At the r2SCAN level, InB$_{3}$N$_{4}$ (P$\bar{4}$3m) (remark: without LO-TO splitting) shows a highest-frequency Γ mode without LO–TO splitting of 1016 cm^-1.

At the MACE-MPA-0 (machine-learned potential) level, Mo$_{3}$Al$_{5}$ (Fmm2) (remark: without LO-TO splitting) shows a highest-frequency Γ mode without LO–TO splitting of 348 cm^-1.